Within SevenNet-l3i5 (machine-learned potential), Li4CuF5 (I4/mmm) is found to have a B_0 of 63 GPa.